{"compound": "intermediate complex in the ligand exchange CuI + Zn(C₂H₅)₂ → Cu(C₂H₅) + Zn(C₂H₅)I in the gas phase", "system": "spin singlet, new bonds made and old ones not yet broken, off-path", "method": "ωB97X-D3(BJ)", "d(Zn–I) for the bond formed by the reaction [Å]": 2.92, "MBO(Zn–I) for the bond formed during the reaction": 0.34}